Simulation summary

Formula & Symmetry & Case & Functional & Remark & Result \\
\hline
Cu(111) surface carrying 4.6 adsorbed fluorine atoms per nm², with no termination before adsorption & - & reaction 1/2 F2(g) → F(surface), 0.66 nm² surface cell & r2SCAN+rVV10 & this method missed its lab check & mean ΔE_rxn from zero up to this coverage -3.18 eV; mean reaction energy between 1.5 nm⁻² and this coverage -3.17 eV \\
gas-phase dissociative ionization e⁻ + AlCl2(OPh) → AlCl2 + OPh⁺ + 2 e⁻ & - & - & B2GP-PLYP-D3(BJ)//ωB97X-D3(BJ) & not checked against measurements & thermochemical threshold at 0 K 12.68 eV \\
isolated Al₂O₃(001) slab of 6 cation layers built from the θ phase (C2/m) & - & indices based on a 11.8 × 2.9 × 5.6 Å unit cell, +2% in-plane biaxial strain, no adsorbates & r2SCAN+rVV10 & this method missed its lab check & Δd_1,2/d_bulk (cation layers counted from the surface, average of both surfaces) 12.7 %; Δd_2,3/d_bulk (cation layers counted from the surface, average of both surfaces) -0.4 %; Δd_3,4/d_bulk (cation layers counted from the surface, average of both surfaces) -0.1 % \\
amorphous In-Zn-O with In:Zn = 1:5 & - & Zn atom (bonded to 3 O and 1 H; to 4 O without the defect; 1.98 Å from the defect) at an O vacancy holding two H (charge 0; as two H on metals; the missing O was bonded to 1 In and 3 Zn; nearest metals Zn at 2.0 Å, Zn at 2.1 Å, In at 2.4 Å, Zn at 2.6 Å and Zn at 2.6 Å) & HSE06 on r2SCAN geometries & such values missed their lab check; a learned potential made the glass & electric quadrupole interaction constant C_Q(⁶⁷Zn) 40.8 MHz \\
interstitial H in amorphous InGaZnO4 (cooled at 270 K/ps) & - & 168-atom sample no. 6 & HSE06 + transition-state theory with r2SCAN prefactors & a learned potential made the glass; the activation energy is too high, to judge by measurements & log10 of the defect diffusivity in cm²/s, charge +1, 100 °C -19.5; log10 of the defect diffusivity in cm²/s, charge +1, 200 °C -15.8; log10 of the defect diffusivity in cm²/s, charge +1, 300 °C -13.4; log10 of the defect diffusivity in cm²/s, charge +1, 400 °C -11.7 \\
a-SiO₂ (4.1 OH/nm²) & - & reaction O-[C5H13O2Si]* + MoO2Cl2 → O-MoOCl2(O[C5H13O2Si])* at a full inhibitor layer of trimethoxy(propyl)silane (bound by Si(nPr)(OMe)3 + H* → SiC5H13O2* + CH4O; 2.8 per nm²), less one molecule per cell,, 1.45 nm² supercell & rev-vdW-DF2//r2SCAN+rVV10 & not checked against measurements; from a constrained structure, not a true saddle; one patch of a glass that a learned potential made; the slab has a lower form; the true top may be higher & TS energy relative to separated reactants 0.76 eV; barrier height measured from the adsorbed state 1.42 eV \\
gas-phase dissociative ionization e⁻ + Ni(CO)3(PMe3) → Ni(CO)3 + PMe3⁺ + 2 e⁻ & - & - & ωB97M-V//ωB97X-D3(BJ) & not checked against measurements & thermochemical threshold at 0 K 9.10 eV \\
Re & P63/mmc & Co on Re's site & PBEsol on r2SCAN geometries & not checked against measurements & impurity formation energy of Co with μ_Co = E_bulk(Co) 0.04 eV \\
beta-Si3N4 & P63/m & Al on Si's site, net spin 1 μB at charge 0 and 0 μB at charge -1 & DD-r2SCAN & such values missed their lab check & effective phonon energy ħΩ in charge state 0, along the 0/-1 configuration coordinate 63 meV; Franck–Condon shift dFC in charge state -1, from the geometry of charge state 0 1.01 eV; SHR in charge state -1, from the geometry of charge state 0 12; effective phonon energy ħΩ in charge state -1, along the 0/-1 configuration coordinate 73 meV; emission FWHM at 0 K for electron capture in charge state 0 0.69 eV \\
an O vacancy near the interface of amorphous Al2O3 on amorphous InGaZn4O7 & - & 0.4 Å into the amorphous Al2O3 from interface 2, total charge +1, reaction: H in the O vacancy → the vacancy + H on a nearby anion & r2SCAN & one path at one site in one model; only H's modes are counted; not checked against measurements & zero-point vibrational energy (ZPVE) correction to the forward barrier height, with H -0.068 eV; change in forward barrier height due to zero-point energy, deuterated -0.048 eV; ZPE correction to the reverse activation energy (H) -0.167 eV; zero-point contribution to the barrier of the back reaction with deuterium -0.118 eV; ZPE(final state) − ZPE(initial state), H isotope 0.099 eV; ZPE correction to the reaction energy (D) 0.070 eV \\
4H-SiC & P6₃mc, #186 & yttrium replacing silicon, 4H, Si(k) site, q = -1, defect concentration 1×10²⁰ cm⁻³, free-carrier scattering neglected & HSE06 (partly with r2SCAN force constants) + T-matrix and Boltzmann transport & the same calculation in r2SCAN missed its lab check on dopants that give free carriers; from a small supercell, whose images affect the defect strongly & ⟨τph-def⁻¹⟩ at 2 THz (mass difference only) 0.40 ns⁻¹; ⟨τph-def⁻¹⟩ at 3 THz (mass difference only) 2.6 ns⁻¹; ⟨τph-def⁻¹⟩ at 4 THz (mass difference only) 13 ns⁻¹; ⟨τph-def⁻¹⟩ at 6 THz (mass difference only) 260 ns⁻¹; ⟨τph-def⁻¹⟩ at 8 THz (mass difference only) 98 ns⁻¹; ⟨τph-def⁻¹⟩ at 12 THz (mass difference only) 59 ns⁻¹ \\
α-Ga2O3 & R-3c & F on O's site, charge +1 & PBEsol & - & distance between F and its 2 nearest Ga neighbours 2.03 Å; spring constant along the F–Ga axis for each of the 2 nearest Ga atoms 1.9 eV/Å²; 3rd to 4th shortest F–Ga interatomic distance 2.29 Å; F–Ga stretching force constant for the 3rd to 4th nearest Ga atoms -0.6 eV/Å² \\
clean monoclinic HfO₂(-111) surface & - & one impact of a neutral 25 eV Ar atom, incident along the normal, aimed at a point 0.1 Å from the highest Hf atom, on a line that passes 1.69 Å from O at the top and 0.10 Å from Hf 0.9 Å below the top, slab at 0 K & r2SCAN molecular dynamics & not checked against measurements; one trajectory, not a mean & kinetic energy of the scattered Ar 11.40 eV; percentage of initial kinetic energy retained by the reflected argon 45.6 %; exit angle of the scattered Ar from the surface normal 12 deg; Ar scattering angle on reflection (0 = undeflected) 168 deg \\
reaction Al(Me-amd)(CH3)2* → Al(Me-amd)(CH3)* + CH3* on Co(0001) & - & Me-amd: N,N'-dimethylacetamidinate & rev-vdW-DF2 & this method puts whole depositions too far uphill & ΔE_rxn (species adsorbed separately) -0.41 eV \\
amorphous 3:1:2 indium-gallium-zinc oxide & - & O atom (bonded to 2 In and 1 Ga; 3.48 Å from the defect) at an O vacancy holding one H (charge -1; as H on metal; the missing O was bonded to 2 In and 1 Ga; nearest metals Ga at 1.8 Å, In at 2.2 Å, In at 2.4 Å, Ga at 3.4 Å and Zn at 3.5 Å) & HSE06 on r2SCAN geometries & such values missed their lab check; a learned potential made the glass; it may ionize in a larger cell; metals trap two of the electrons, and in HSE06 such forms are almost never as stable as charge +1; the sign means little, as η is near 1 & nuclear quadrupole coupling constant C_Q of ¹⁷O 5.34 MHz \\
the reaction MoO2I2* + H* → MoO2I* + HI* on Mo(110) & - & - & harmonic transition-state theory on rev-vdW-DF2 & this method missed its lab check on barriers; no saddle, and the path may rise further & log10 of the forward reaction rate per site in s⁻¹ at unit coverages and 200 °C -10.3; log10 of the forward reaction rate per site in s⁻¹ at unit coverages and 300 °C -6.1; log10 of the forward reaction rate per site in s⁻¹ at unit coverages and 400 °C -3.1 \\
adlayer of hfac on Ir(211) & - & 1.82 nm² cell, hfac: hexafluoroacetylacetonate & rev-vdW-DF2 & - & Φ at 2.2 adsorbates per nm² 5.96 eV; Δq_Bader per adsorbate (mean, negative for electron gain) at 2.2 nm⁻² -0.68 e; Φ at 2.7 adsorbates per nm² 5.87 eV; Δq_Bader per adsorbate (mean, negative for electron gain) at 2.7 nm⁻² -0.64 e \\
triclinic Rh₃Ga₅ & P-1, #2 & r2SCAN-relaxed structure, a < b < c & HSE06 + Boltzmann transport with a constant mean free path & the same calculation in r2SCAN missed its lab check & apparent carrier conc. n_Hall at 295 K (from magnitude of avg. RH) 2.04 ×10²² cm⁻³; Hall mobility μH at 295 K per nanometer of mean free path 0.556 cm2/V·s \\
the gas-phase ion-pair formation e⁻ + NiClBr → NiBr⁺ + Cl⁻ + e⁻ & - & - & r2SCAN-D4//ωB97X-D3(BJ) & not checked against measurements; a ground state's spin is unsure & thermochemical threshold at 0 K 9.21 eV \\
amorphous Ga-Zn-O with Ga:Zn = 1:2 & - & Ga atom (bonded to 4 O at 1.83 to 1.86 Å), quenched structure 1, no defects & r2SCAN with semicore states & such values missed their lab check; a learned potential made the glass & ⁷¹Ga C_Q 6.6 MHz \\
[Pb(NH₃)₂(H₂O)₂]²⁺(aq) + NH₃(aq) ⇌ [Pb(NH₃)₃(H₂O)₂]²⁺(aq) & - & - & ωB97M-V/SMD//B3LYP-D4 with 12 explicit outer waters plus a DLPNO-CCSD(T) correction found without them & the same calculation in ωB97M-V/SMD missed its lab check; the method's mean absolute error on like measurements is 2.3 log units & log K for binding at 25 °C 2.1 \\
gas-phase dissociative electron attachment e⁻ + SiMe2Cl → SiMe2⁻ + Cl & - & - & PBE0-D3(BJ)//ωB97X-D3(BJ) & not checked against measurements & thermochemical threshold at 0 K 3.42 eV \\
clean GaN(10-10) surface & - & Cl atom (bonded to Ga of the surface) of reacted SiH2Cl2 (split into ClH2Si (on Ga and N) and Cl (on Ga)), surface coverage 1.01 nm⁻² & r2SCAN on r2SCAN+rVV10 geometries & other products may be lower & Bader charge on Cl in the ground state -0.63 e; Bader charge of Cl with the core hole (hole charge included) 0.07 e; gain in QTAIM electron population of the adsorbate due to the core hole (exaggerates the charge transfer) 0.26 \\
CHCHCHCHCH_ad → CHCHCCHCH_ad + H_ad on PtSi (011) (Si-terminated, axes b < a < c) & - & - & optB88-vdW//rev-vdW-DF2 & the same calculation in rev-vdW-DF2 missed its lab check & activation barrier relative to the adsorbed reactant 0.93 eV \\
gaseous GeCl3(OSiH3) & - & name: trichloro(siloxy)germane & r2SCAN-D4//ωB97X-D3(BJ) & not checked against measurements & ionization energy without geometry relaxation 10.71 eV; vertical electron affinity EA_v 0.47 eV; adiabatic electron affinity 1.94 eV; vertical detachment energy of the anion 3.58 eV \\
cubic AlAs & F-43m, #216 & coherent twin boundary with (111) as the twin plane, rotational twin, periodic images 36 Å apart & r2SCAN & not checked against measurements; a shift away from the gap comes only from the repetition & computed band-gap shrinkage -0.037 eV; ΔE_VBM (E_VBM minus that of the perfect crystal) 0.011 eV; conduction band offset relative to the perfect crystal (positive upward) 0.048 eV \\
WCl₃* → WCl₂* + Cl* on W(110) & - & - & r2SCAN+rVV10//rev-vdW-DF2 & this method puts whole depositions too far uphill & ΔE_rxn (species adsorbed separately) -1.00 eV \\
vacuum-separated ZrO₂ (211) slab containing 5 cation planes and constructed from the antipolar orthorhombic structure (space group Pbca) & - & indices defined for lattice constants 10.1, 5.3, 5.1 Å, nothing adsorbed & r2SCAN+rVV10 & not checked against measurements & avg. cation Bader charge, cation layer no. 1 from surface, avg. of both faces 2.65 e; avg. cation Bader charge, cation layer no. 2 from surface, avg. of both faces 2.68 e; avg. cation Bader charge, cation layer no. 3 from surface, avg. of both faces 2.68 e \\
CH3CHC(O)CHCCHC adsorbed on Ru(0001) & - & - & rev-vdW-DF2 & - & shortest adsorbate-to-substrate C–Ru bond distance 2.00 Å; shortest adsorbate-to-substrate O–Ru bond distance 2.04 Å; longest C-C bond length in the adsorbate 1.51 Å; adsorbate C–O bond length 1.32 Å \\
missing O atom near the interface of amorphous SiO₂ with amorphous InGaZnO₄, atomistic model 2 & - & a-SiO₂ side, 1.7 Å from interface 1, site with 2 Si nearest neighbors & HSE06 & one site in one model & total spin magnetic moment (q = +1) 1 μB; smallest Si-Si interatomic distance across the vacant site (charge state +1) 4.21 Å; largest Hirshfeld atomic magnetic moment, on Si, in charge state +1 0.69 μB \\
gas-phase dissociative ionization e⁻ + ReO2Me → Re(O)Me + O⁺ + 2 e⁻ & - & - & ωB97M-V//ωB97X-D3(BJ) & not checked against measurements & thermochemical threshold at 0 K 20.48 eV \\
cubic TiN & Fm-3m, #225 & interstitial silicon & r2SCAN & - & partial charge on silicon from Bader analysis 2.98 e; μ(Si) 0.0 μB; relaxation volume 18.1 Å³; d_min(Si-N) 1.72 Å \\